Calculated properties

formula & space group & system & method & remark & result \\
\hline
alpha-HgNa & - & (001) face, 5.4 Å thick film & r²SCAN & - & DOS near E$_{F}$ (about ±0.2 eV) 0.428 states/eV per atom \\
MoGeSi & I4mm & (110) surface, 9.1 Å film & LDA & - & surface energy 2.25 J m-2 \\
germanium nitride & I$\bar{4}$3d & C-for-N substitution, dopant: C, 12.5% & PBEsol & doubtful: the moment doesn't fit the electron count, so bands are partly filled on this k-mesh & total magnetization of the cell 0.663 μB; largest atomic spin magnetic moment 0.276 μB \\
Hf$_{2}$Se$_{6}$Zr & P$\bar{3}$m1 & P-for-Se substitution (site 2 of 3), dopant: P, 4.17% & PBE+D3(BJ) & - & a-axis lattice constant 3.723 Å; c lattice constant 17.98 Å; average distance from the dopant site to its 3 nearest neighbors 2.555 Å; volume change per atom -1.152 % \\
In2GaAl3As6 & C2/m & Cd substituting for In, 1 in 6 & LDA & - & a-axis lattice constant 14.18 Å; lattice parameter b 3.752 Å; c lattice constant 9.088 Å; average distance from the dopant site to its 8 nearest neighbors 2.872 Å; volume change per atom -0.348 % \\
Al$_{6}$NiPt$_{3}$Ru$_{2}$ & Cm & - & WC & - & calculated VBM–CBM gap 0.00 eV \\
antifluorite Na2S & Fm-3m & (111) surface, 11.3 Å film & PBE & - & calculated VBM–CBM gap 2.43 eV \\
AlNZr$_{2}$ MAX phase & - & Hf-for-Zr substitution, dopant: Hf, 6.25% & PBE & - & DOS near E$_{F}$ (about ±0.4 eV) 0.373 states/eV per atom \\